Calculated properties

wurtzite GaN with Mg on 18.8% of the cation sites and compensating vacancies on 6.25% of the N sites, stress-free, one quasi-random Ga39Mg9N45 cell by GGA-PBEsol (remark: not checked against measurements) -> k_t² 2.8 %
a-HfO$_{2}$ with a surface OH coverage of 6.7 per nm², bis(cyclopentadienyl)dimethylhafnium adsorbed on a full inhibitor layer of aniline (bound by aniline + OH* → C6H6N* + H2O; 4.2 per nm²), less one molecule per cell,, supercell area of 1.19 nm² by rev-vdW-DF2//r²SCAN+rVV10 (remark: not checked against measurements; one patch of a glass that a learned potential made) -> non-dissociative adsorption energy (negative if bound) -0.67 eV
AlMeCl2 adsorbed on bare Ir(111), adsorbed as the whole molecule, 0.98 per square nanometre by rev-vdW-DF2 -> shortest bond from adsorbate Al to surface Ir 2.45 Å
CH$_{2}$C(ads) → CHC(ads) + H(ads) on Si-terminated NiSi$_{2}$(111) by optB88-vdW//rev-vdW-DF2 (remark: not checked against measurements) -> ΔE of reaction with adsorbates at infinite separation 0.64 eV
HfCl4 adsorbed on graphite(0001), adsorbed as the whole molecule, 0.77 per square nanometre by r²SCAN+rVV10 -> net QTAIM charge of the adsorbate 0.00 e, ΔΦ$_{ads}$ 0.08 eV
gaseous Ge2H6, name: digermane by ωB97M-V//ωB97X-D3(BJ) -> cation relaxation energy (E$_{relaxed}$ − E$_{neutral}$ geometry) -0.99 eV
wurtzite Al0.83Sc0.17N with La on 16.7% of the cation sites, stress-free, one quasi-random Al32Sc8La8N48 cell by GGA-PBEsol (remark: the same calculation in HSE06 missed its lab check) -> calculated electronic band gap (counting any defect levels) 2.10 eV
gas-phase reaction ZnCpCl → ZnCl + Cp by ωB97M(2)//PBE0-D3(BJ) (remark: not checked against measurements) -> bond dissociation enthalpy at 298 K 298.3 kJ mol⁻¹
non-crystalline In–Ga–Zn oxide with [In]:[Ga]:[Zn] = 1:2:1, O atom (of a hydroxyl; neighbours Ga at 1.93 Å (which has 5 O), In at 2.33 Å (4 O); H at 0.975 Å; 0.98 Å from the defect) at interstitial H (charge -1; as a hydroxyl; nearest metals Ga at 2.5 Å, Ga at 2.6 Å, Zn at 2.6 Å, In at 2.8 Å and Ga at 2.8 Å) by r²SCAN (remark: not checked against measurements; a learned potential made the glass; it may ionize in a larger cell; metals trap two of the electrons, and in HSE06 such forms are almost never as stable as charge +1; without the cell's charged background, about 0.2 eV higher per unit of positive charge; with the core hole its sign may differ) -> initial-state contribution to the O 1s binding energy shift from the average over O atoms in the defect-free film -0.35 eV, O 1s BE shift (initial state only, same atom, defective minus pristine) -0.05 eV
gaseous Ni(CO)3(PF3), name: tricarbonyl(trifluorophosphine)nickel by binary-encounter-Bethe (BEB) theory on Hartree-Fock orbitals with an ωB97M-V threshold (remark: not checked against measurements; its ionization threshold is unsure; Hartree-Fock's electronic state may differ from DFT's) -> total ionization cross section at an incident electron energy of 70 eV 14.1 Å², total ionization cross section at an incident electron energy of 100 eV 15.2 Å², total ionization cross section at an incident electron energy of 200 eV 14.1 Å², total ionization cross section at an incident electron energy of 500 eV 9.54 Å², total ionization cross section at an incident electron energy of 1000 eV 6.14 Å²
clean W(110) surface, reaction [C8H17O3P]H* + HfCp(NMe2)3 → [C8H17O3P]Hf(C5H5)(NMe2)2* + HNMe2 (HfCp(NMe2)3 = (cyclopentadienyl)tris(dimethylamido)hafnium) at a full inhibitor layer of octylphosphonic acid (bound by OctPO3H2 → PC8H18O3* + ½ H2; 5.4 per nm²), less one molecule per cell,, surface cell area 1.48 nm², p = 10 Pa by transition-state theory on optB88-vdW//r²SCAN+rVV10 (remark: not checked against measurements; from a constrained structure, not a true saddle; the final products' energy is unknown; the reference layer relaxed to a lower form; with estimated vibrations) -> common logarithm of the net per-site reaction rate in s⁻¹ at 150 °C, competition from other reactions ignored -84.3, common logarithm of the net per-site reaction rate in s⁻¹ at 250 °C, competition from other reactions ignored -69.6, common logarithm of the net per-site reaction rate in s⁻¹ at 350 °C, competition from other reactions ignored -59.5
HfZrO4 (space group Pc), Al on Hf's site next to interstitial H, polar orthorhombic phase, Hf and Zr in alternate (001) planes, charge 0 by r²SCAN -> QTAIM charge of a single O atom 1.1 Å away from the defect centre -1.45 e, QTAIM charge of a single O atom 2.0 Å away from the defect centre -1.41 e, QTAIM charge of a single O atom 2.2 Å away from the defect centre -1.30 e, q$_{Bader}$(O) averaged over 2 atoms 2.4 Å from the defect center -1.41 e, QTAIM charge of a single O atom 2.5 Å away from the defect centre -1.41 e, QTAIM charge of a single O atom 2.9 Å away from the defect centre -1.41 e
the reaction Mo(CH2CHCH)* → Mo* + CH2CHCH* on Mo(110) by harmonic transition-state theory on RPBE//rev-vdW-DF2 -> log10 k$_{fwd}$ (s⁻¹) at 200 °C 8.9, log10 k$_{fwd}$ (s⁻¹) at 300 °C 9.5, log10 k$_{fwd}$ (s⁻¹) at 400 °C 9.9, log10 of the site-normalized backward rate constant in s⁻¹ at unit coverages, 300 °C 6.9
monoclinic zirconia, Zr-site Co ($\mathrm{Co_{Zr}}$), lowest-energy configuration for each charge state by r²SCAN (remark: a doubtful electronic state; not checked against measurements) -> relaxation volume of the defect with charge 0 -3.8 Å^3
atomic I adlayer on Al/Ni-terminated NiAl(110), A = 0.94 nm² by RPBE//rev-vdW-DF2 (remark: not checked against measurements) -> E$_{f}$ per adsorbate at 1.1 nm⁻² (average, referenced to I2(g)) -1.14 eV, E$_{f}$ per adsorbate at 2.1 nm⁻² (average, referenced to I2(g)) -1.15 eV, E$_{f}$ per adsorbate at 3.2 nm⁻² (average, referenced to I2(g)) -1.15 eV, E$_{f}$ per adsorbate at 4.3 nm⁻² (average, referenced to I2(g)) -1.15 eV, E$_{f}$ per adsorbate at 5.3 nm⁻² (average, referenced to I2(g)) -1.03 eV, E$_{f}$ per adsorbate at 6.4 nm⁻² (average, referenced to I2(g)) -0.97 eV
gas-phase dissociative ionization e⁻ + AlF3(thf) → AlF3⁺ + THF + 2 e⁻, thf: tetrahydrofuran by ωB97M-V//ωB97X-D3(BJ) (remark: not checked against measurements) -> thermodynamic threshold energy at 0 K 15.83 eV
Cu2O(100) with 5.6 bridging OH per nm² (a model of copper's native oxide), reaction Hf(NMe2)4 → Hf(NMe2)3* + NMe2* (Hf(NMe2)4 = tetrakis(dimethylamido)hafnium) at a full inhibitor layer of acetylacetone (enol) (bound by Hacac + OH* → C5H7O2* + H2O; 2.8 per nm²), 1.43 nm² cell by HSE06-D3(BJ)//r²SCAN+rVV10 (remark: not checked against measurements; in the adsorbed product the ligand only bridges to the surface) -> ΔE$_{rxn}$ (separated reactants → adsorbed products) 2.41 eV
gas-phase dissociation P2 → P + P, parent molecule: diphosphorus by CCSD(T)//ωB97X-D3(BJ) (remark: not checked against measurements) -> bond dissociation energy (BDE) at 0 K 4.83 eV
clean Pt(111) surface, one impact of a neutral 6.8 eV Xe atom, 30° off-normal incidence, aimed along a line 0.92 Å from one top-layer Pt atom and 1.86 Å from another, substrate temperature 0 K by r²SCAN molecular dynamics (remark: one trajectory, not a mean) -> maximum Xe penetration depth (measured from the highest target atom, negative above it) -1.64 Å, distance of closest approach between the projectile and any Pt atom 2.18 Å, maximum recoil energy of any Pt target atom 1.79 eV
the reaction SiH2Cl2* → SiH2Cl* + Cl* on Si-terminated Mo3Si(110) by harmonic transition-state theory on optB88-vdW//rev-vdW-DF2 (remark: the same calculation in rev-vdW-DF2 missed its lab check on barriers) -> log10 k$_{fwd}$ (s⁻¹) at 200 °C 9.1, log10 k$_{fwd}$ (s⁻¹) at 300 °C 9.7, log10 k$_{fwd}$ (s⁻¹) at 400 °C 10.1, log10 of the site-normalized backward rate constant in s⁻¹ at unit coverages, 300 °C 9.7, log10 of the reaction probability per gas-surface collision at 300 °C 0.0
dehydrated amorphous SiO$_{2}$ with strained, exposed Si sites and 1.4 free OH/nm², surface O atom (bonded to H and Si; donating an H bond to O; 0.8 Å below the adsorbate-free surface's top heavy atom) beside reacted BuPO3H2 (split into C4H10O3P (on Si) and H (on O)), areal coverage of 0.69 per square nanometer by r²SCAN on r²SCAN+rVV10 geometries (remark: one small patch, and a learned potential made the glass; the surface is metastable, as it has a lower form; other products may be lower) -> atoms-in-molecules (AIM) charge on O in the ground state -1.49 e, Bader charge on O in the core-hole state, including the charge of the hole -1.02 e
trigonal divanadium nitride (space group P-31m), vacancy-mediated migration of Ru, replacing vanadium, paired with a vacancy on the V sublattice, rich limits from elemental solids or vacancy formation energy falling to zero, secondary compounds ignored by PBEsol on r²SCAN geometries (remark: the same calculation in r2SCAN missed its lab check; a lower path may be missing; diffusion in real samples may be far faster) -> activation energy for diffusion including vacancy formation in the vanadium-rich limit 5.38 eV, activation energy for diffusion including vacancy formation in the nitrogen-rich limit 3.69 eV
a-Ta$_{2}$O$_{5}$ with a surface OH coverage of 4.7 per nm², reaction OH* + EtOH → OEt* + H2O (EtOH = ethanol), surface cell area 1.27 nm², p = 10 Pa by transition-state theory on ωB97M-V//r²SCAN+rVV10 (remark: r2SCAN+rVV10 missed its lab check on sticking probabilities; one patch of a glass that a learned potential made; the slab has a lower form) -> activation energy of the reaction from the adsorbed state, from the local Arrhenius slope at 250 °C 0.75 eV, decadic logarithm of the rate coefficient in s⁻¹ for reaction out of the adsorbed state at 250 °C 5.3, log10 k$_{r}$ (reverse reaction, k$_{r}$ in s⁻¹) at 250 °C 7.7, log10 of the reaction probability at 250 °C -0.9
Ge (Fd-3m) with Tl on 3.12% of the Ge sites (1.4×10²¹ cm⁻³), periodic array of neutral dopants, at the undoped r2SCAN lattice, no spin-orbit coupling, conduction band edge taken at L by LAK on r²SCAN geometries (remark: not checked against measurements) -> energy shift on doping of the lowest component of the split conduction band minimum 0.045 eV, unfolding weight of the lowest-energy CBM sublevel 71 %, conduction band edge shift ΔE$_{c}$ on doping (second-lowest split level) 0.267 eV, unfolded spectral weight of the second-lowest component of the split conduction band minimum 21 %
Si–O scission in SiO$_{2}$ by F⁻(aq) with NH$_{4}$⁺(aq) (cluster model: Si(OSiH$_{3}$)$_{3}$-OH), 3 additional explicit water molecules, 1 M preassociated etchant, associative pathway by ωB97M-V/SMD//B3LYP-D4 (remark: this method missed its lab check; in ωB97M-V/SMD it lies below a neighboring minimum, so is no barrier from that side; a structure keeps a stray imaginary mode) -> G(TS2) − G(separated reactants) for H transfer at 25 °C 42.7 kJ mol⁻¹
one Al atom on free-standing pristine monolayer 1H-TaS2, at the transition state for passing through by rev-vdW-DF2 -> energy penalty for distorting the sheet 6.22 eV
an extra Zn atom in amorphous LaAlO3, charge +2, mean over cells by r²SCAN (remark: a learned potential made the glass) -> q$_{Bader}$(Zn) at the migration saddle 1.23 e, total spin moment at the transition state (TS) of the hop 0 Bohr magnetons, nearest-neighbour distance of Zn at the migration saddle point 1.85 Å, host strain energy at the saddle point of the hop 4.20 eV
reaction NH2* + O* → NH* + OH* on Ni/Si-terminated NiSi(010) (axes b < a < c) by optB88-vdW//rev-vdW-DF2 (remark: the same calculation in rev-vdW-DF2 missed its lab check) -> activation energy E$_{a}$ (reference: reactants adsorbed separately) 1.05 eV
the aqueous cleavage of the Si-O bond of Si(OH)2-O in the ring Si(OH)2O(Si(OH)2O)2 (a cluster model of strained SiO2) by HF2⁻, 3 further explicit waters, etchant at 1 mol/L, associative path by ωB97M-V/SMD//B3LYP-D4 (remark: this method missed its lab check; the change with temperature is unreliable) -> free energy of activation ΔG$_{act}$ (80 °C, max. rise from reactants or any prior minimum) 49.0 kJ mol⁻¹, log₁₀(k$_{TST}$/s⁻¹) per bond (80 °C, [etchant] = 1 M) 5.6
brookite TiO2 with 2 Bi for Ti and 1 O vacancy in 8 formula units, lowest arrangement found, stress-free by DFT-LDA (remark: the same calculation in r2SCAN+rVV10 missed its lab check; the brookite cell is partly reconstructed; these methods wrongly put other TiO2 phases below rutile; the brookite cell's phonons weren't tested) -> total energy with respect to the rutile phase -106.5 meV per formula unit
HfO$_{2}$/SiO$_{2}$ on strained Si$_{0.75}$Ge$_{0.25}$(001) lattice-matched in plane to Si, O atom (bonded to 2 Si at 1.59 to 1.67 Å with an angle of 138°; 3.4 Å from the defect's centre; 0.8 Å into the amorphous SiO2 from the Si0.75Ge0.25/SiO2 interface at the channel's lower face) at a Si dangling bond (backed by two Ge and one Si) (charge -1; 0.3 Å into the Si0.75Ge0.25 from the Si0.75Ge0.25/SiO2 interface at the channel's lower face) in a stack by r²SCAN ΔSCF on HSE06 geometries (remark: atoms' shifts narrowly missed their lab check; one small model of the interface; the alloy is an ordered stand-in) -> ΔE$_{B}$(O 1s) relative to the average inside the defect-free amorphous SiO$_{2}$ on the upper channel surface -1.22 eV
zinc blende boron arsenide, Na interstitial ($\mathrm{Na_{i}}$), charge +1, defect conc. 1E20 cm-3, w/o free-carrier scattering by r²SCAN + T-matrix and Boltzmann transport (remark: this method missed its lab check on dopants that give free carriers) -> κ$_{lat}$ at 300 K with defect-induced IFC changes alone (defect mass set to zero) 187 W/mK